Computed values

| Compound | Symmetry | Case | Functional | Remark | Result |
|---|---|---|---|---|---|
| 5-layer stack of GaSe in AbbA CaaC AbbA CaaC AbbA stacking | - | stacking written from the bottom layer up, anion sites capitalized | r2SCAN+rVV10 | - | lattice constant set equal to that of the freestanding monolayer 3.751 angstrom |
| CH3-capped (101) facet of SiO2 in the α-cristobalite phase with 4.9 Si–CH3 bonds per nm² | - | C atom (in C4F6; bonded to 2 C and F) of reacted hexafluorobutadiene (turned into C5H3F6 (with CH3 from the slab, on Si)), areal coverage of 0.61 per square nanometer | HSE06 ΔSCF on r2SCAN+rVV10 geometries | its lab check passed, but had no case like this; other products may be lower | C 1s core-electron binding energy (CEBE) from the adsorbate-free substrate's vacuum level on a scale anchored to one measured line 292.72 eV |
| triclinic Ge4Se3S | P-1, #2 | Cu interstitial (Cu_i), alloy with an ordered atomic arrangement | DD-RSH-CAM | a lower state may be missing; this method missed its lab check | maximum stable charge state, q_max 1 e; lowest charge state that is stable 0.00 e |
| ZB ZnS(110) at a coverage of 1 H2S per top-layer Zn (2/3 as H2S*, 1/3 as SH* + H*) | - | band of the S-H stretch of SH bonded to Zn (the lower in wavenumber of 2 such; one mode per cell), 1.2 nm² per periodic cell | r2SCAN+rVV10 | - | d_avg of the bonds involved in the stretching mode 1.349 angstrom; Cartesian spring constant between the bonded atoms along the internuclear axis 23.6 eV/Å² |
| HO2⁻-induced Al–N scission in Al(OH)2(H2O)-NHAl(OH)2(H2O) (a cluster mimicking AlN) in aqueous medium via a pathway that preserves the reagent's O–O bond | - | 3 extra explicit H2O, [etchant] = 1 M, incoming ligand coordinates to the metal first | ωB97M-V/C-PCM//B3LYP-D4 | this method missed its lab check; the change with temperature is unreliable; the metal has fewer neighbors than in many solids, so may react far more easily than its film; the metal may hold too few waters; ωB97M-V's barriers on metals are below measured ones; forms with a further bridge, which can be much lower, were left out | log10 of the pseudo-first-order Eyring rate constant per bond in s⁻¹ at 80 °C and 1 mol/L etchant 3.9 |
| oxygen vacancy in amorphous indium–zinc oxide (In:Zn atomic ratio 1:2) | - | Fermi level at the conduction band edge, relative to ½O2 | HISS | a learned potential made the glass; not checked against measurements | standard deviation among samples of the sum E_f(most stable site) + long-range E_m, charge +2 0.41 eV |
| reaction NiCp2* → Ni(cyclo[CCHCHCHCH])(Cp)* + H* on Ni-terminated δ-Ni2Si(100) (axes b < a < c) | - | - | rev-vdW-DF2 | this method missed its lab check | energy barrier for the surface reaction from the adsorbed initial state 0.97 eV; transition-state energy referenced to the vapour-phase reactant -0.77 eV |
| Al(Me-amd)Cl adsorbed on Al/Ni-terminated NiAl(110) | - | Me-amd: N,N'-dimethylacetamidinate | rev-vdW-DF2 | - | net charge of the adsorbed species by Bader analysis 0.39 e; work function change upon adsorption at one adsorbate per 0.94 nm² -0.98 eV; harmonic ν_max of the adsorbate 3053 cm⁻¹ |
| orthorhombic Mo3NiB3 | Cmcm, #63 | r²SCAN geometry, a < b < c setting | DFT (PBEsol) | - | G/A (ballistic) across (111) 0.503 ×10¹⁵ S/m² |
| an interstitial O2 molecule in amorphous In-Ga-Zn oxide (In:Ga:Zn = 4:2:3) | - | at a site beside a void where it rests at charge 0 as a triplet O2 molecule, with O bonded to no metal, and O bonded to In at 2.58 Å, Fermi level at the conduction band minimum, against O2 gas | HSE06 (relaxed in HSE06) | a learned potential made the glass; not checked against measurements, and a related check on crystals missed; without dispersion; one site in one model | defect formation energy E^f[X^q] for q = 0 1.41 eV; defect formation energy E^f[X^q] for q = -1 0.50 eV; defect formation energy E^f[X^q] for q = -2 -0.18 eV |
| clean amorphous InGaZnO4 surface | - | F atom (bonded to C; F-C 1.35 Å; one of 5 alike) of intact adsorbed hexafluorobutadiene, areal coverage of 0.86 per square nanometer | HSE06 ΔSCF on r2SCAN+rVV10 geometries | its lab check passed, but had no case like this; one small patch, and a learned potential made the glass; a bond of the surface opens | F 1s core-electron binding energy (CEBE) from the adsorbate-free substrate's vacuum level on a scale anchored to one measured line 692.51 eV |
| reaction Mo(CH2CHCH2)Cp(CO)2* → Mo(CH2CHCH)Cp(CO)2* + H* on Mo(110) precovered with 2.9 CH2CHCH2 per nm² | - | slab cell with a surface area of 1.75 nm² | r2SCAN+rVV10//rev-vdW-DF2 | the same calculation in rev-vdW-DF2 missed its lab check on clean surfaces' barriers; the layer rearranges into a higher form than its reference, and a lower one may exist; an adsorbed state may be short-lived; the search may have missed a lower arrangement of the layer; only an estimate, as no saddle converged | energy barrier for the surface reaction from the adsorbed initial state 0.30 eV |
| dissociation of SiF⁺ into Si and F⁺ in the gas phase | - | - | ωB97M-V//ωB97X-D3(BJ) | not checked against measurements | ΔE of dissociation at 0 K 16.40 eV |
| a free-standing (100) film of 4 cation layers cut from antipolar orthorhombic (Pbca) Hf0.5Zr0.5O2 | - | indexed on a 10.0 × 5.2 × 5.1 Å cell, Hf and Zr in alternate planes, bare | r2SCAN+rVV10 | not checked against measurements | in-plane surface stress τ in the direction of the 5.06 Å cell vector (positive in tension) -2.45 N/m; surface stress perpendicular to the 5.06 Å cell edge (tensile positive) 0.67 N/m; shear surface stress abs(f_12) (axis 1 along the 5.06 Å lattice vector) 0.10 N/m |
| atomic H adsorbed on bare Ti(0001) | - | coverage 0.84 per nm² | rev-vdW-DF2 | the program warned about an electronic state | shortest H-Ti bond length between adsorbate and surface 1.98 angstrom |
| isolated Ag adatom on Cu(100) under 1.5% biaxial tensile strain | - | - | r2SCAN+rVV10 | - | adatom–surface-atom exchange energy 0.312 eV |
| hydroxylated α-Al2O3(0001), with 15.3 bridging OH per nm² | - | etch step *Al + *OH + HCl(g) + H2O(g) → *Al-Cl + H2O(g) + H2O(g) (HCl turning OH into H2O, with H2O as the proton's relay), 1.37 nm² cell | r2SCAN+rVV10 | the saddle covers only a later part of the step; the saddle may be that of another motion | Al-Cl separation at the saddle point (bond formed in the reaction) 4.31 angstrom; O-H distance at the transition state (a bond that the reaction forms, shorter of two) 0.96 Å; O-H distance at the transition state (a bond that the reaction forms, longer of two) 0.96 Å; chlorine-hydrogen distance in the transition-state geometry, for the bond that breaks 6.38 angstrom; oxygen-hydrogen distance in the transition-state geometry, for the bond that breaks 2.80 angstrom; O-Al interatomic distance at the saddle point, shorter of two bonds the reaction breaks 3.36 angstrom |
| bare tungsten(110) | - | HfCl4 adsorbed on a full inhibitor layer of 1,2,4-triazole (bound by triazole → C2H3N3*; 2.7 per nm²), in-plane cell area 1.48 nm² | rev-vdW-DF2//r2SCAN+rVV10 | not checked against measurements | adsorption energy of the intact molecule, negative when bound -1.52 eV |
| [Ta(O2)(OH)5]²⁻ in aqueous solution | - | distorted pentagonal bipyramidal, singlet, ligand bound by 2 O; ligand, in any protonation state: peroxide | B3LYP-D4/C-PCM with no outer waters | - | bond length r(O-H) at the H bearing the most positive charge 0.967 angstrom; zero point energy E_ZP 181.6 kJ/mol; tantalum coordination number (CN) 7 |
| wurtzite AlN with B on 8.33% of the cation sites, with the dopants filling whole columns along c | - | stress-free, Al44B4N48 cell | r2SCAN+rVV10 | not checked against measurements | a-axis length 3.063 angstrom; unit-cell parameter c 4.898 angstrom |
| added oxygen atom in amorphous Ta4N | - | mean over sampled cells, zero-point vibrations neglected | PBEsol on rescaled r2SCAN geometries | not checked against measurements; a most stable site has a host atom moved to another place, and a lower one may have been missed; for H in metallic glasses such barriers are mostly above the measured ones; a learned potential made the glass | diffusion activation energy 1.93 eV |
| clean C54 TiSi2(001) surface | - | surface Ti atom (bonded to 8 Si, and to F of the adsorbate; 2.1 Å below the adsorbate-free surface's top heavy atom) beside intact adsorbed MoF6, areal coverage of 0.64 per square nanometer | PBEsol ΔSCF on r2SCAN+rVV10 geometries | its lab check passed, but had no case like this; the thin slab distorts; the surface is metastable, as it has a lower form; partly dissociated, with a bond stretched by over 18%; its calibration, in a metal, may not carry over; at best metastable, as a reacted form is lower; a bond of the surface opens | Ti 2p3/2 BE (vs. E_F, one-point calibration to experiment) 453.93 eV |
| gas-phase reaction SnH3(NCO) → SnH3 + NCO | - | - | ωB97M-V//PBE0-D3(BJ) | not checked against measurements | bond dissociation enthalpy (BDE) at 298 K 376.7 kJ/mol; free energy change ΔG for the reaction at 298 K, 1 bar 335 kJ/mol; free energy change ΔG for the reaction at 500 K, 1 bar 304 kJ/mol; free energy change ΔG for the reaction at 700 K, 1 bar 274 kJ/mol |
| gas-phase dissociative ionization e⁻ + MoCl4(OtBu) → MoCl4⁺ + OtBu + 2 e⁻ | - | - | B2GP-PLYP-D3(BJ)//ωB97X-D3(BJ) | not checked against measurements | E_th (thermochemical, 0 K) 11.43 eV |
| non-crystalline HfO2 carrying 6.7 OH per nm² of surface | - | C atom (in CH3; bonded to 3 H, and to O of the surface) of reacted CH2 (turned into CH3 (with H from the slab, on O)), areal coverage of 0.84 per square nanometer | HSE06 ΔSCF on r2SCAN+rVV10 geometries | not checked against measurements; one small patch, and a learned potential made the glass; other products may be lower | C 1s binding energy shift relative to C bonded to 4 H in gas-phase CH4 -0.26 eV |
| wurtzite AlN with In on 33.3% of the cation sites | - | (0001) film at -1% biaxial strain, one quasi-random Al32In16N48 cell | r2SCAN+rVV10 | this method missed its lab check | electronic dielectric constant in the basal plane 4.97; electronic contribution-only relative permittivity ε_∞,33, 3 ∥ c 5.23 |
| CHOH* decomposition to CH* + OH* on an Si-terminated PtSi(011) slab with axes labelled so that b < a < c | - | - | harmonic transition-state theory on RPBE//rev-vdW-DF2 | - | lg(k_fwd/s⁻¹) at 200 °C 3.2; lg(k_fwd/s⁻¹) at 300 °C 4.8; lg(k_fwd/s⁻¹) at 400 °C 5.9 |
| substitutional N at the O site in a-InGaZnO with In:Ga:Zn = 1:1:4 | - | O site originally coordinated by Ga (1.82 Å) and two Zn (1.89 and 1.92 Å) | r2SCAN meta-GGA | a learned potential made the glass; not checked against measurements, and a related check on crystals missed; a single hole may be bound too weakly; one site in one model; in a larger cell the conduction band may take its electrons; the holes would rather be in the valence band | effective Hubbard correlation energy U of the defect 1.96 eV |
| InAs:Si (F-43m, N_Si = 5.6×10²⁰ cm⁻³, 3.12% of In sites) | - | ordered neutral dopants, r2SCAN+rVV10 lattice parameters of the pristine host, spin-orbit coupling neglected | r2SCAN meta-GGA | the same calculation in HSE06 missed its lab check; the sampled k-points may miss some valleys | electron Drude effective mass 0.246 m_0; unscreened free-carrier plasma energy 1.76 eV |
| otherwise clean Si(001)-2×1 | - | reaction SiHCl* → Si* + HCl(g) (elimination from an adsorbed fragment; the group's Cl leaves with one of its own H atoms) bridging the two atoms of one dimer (Si and Si), 2.36 nm² cell | r2SCAN+rVV10 | not checked against measurements; its electronic state is in doubt; the path was followed in a higher electronic state; the products lie above the transition state; the saddle covers only part of the step | activation energy 0.84 eV |
| cubic Ir | Fm-3m, #225 | uniaxial deformation normal to the (111) planes, Poisson effect suppressed | DFT (PBEsol) | past the first instability in r2SCAN | true tensile stress at 9% strain 45.3 GPa; true tensile stress at 12% strain 52.0 GPa; true tensile stress at 15% strain 55.0 GPa; true tensile stress at 18% strain 55.6 GPa; true tensile stress at 21% strain 54.9 GPa; true tensile stress at 24% strain 53.1 GPa |
| gaseous WCl3Br | - | name: bromotrichlorotungsten | ωB97M-V//ωB97X-D3(BJ) | the singlet is spin-contaminated, so the true gap is probably about twice this | relative electronic energy of the singlet (triplet = 0) 0.31 eV |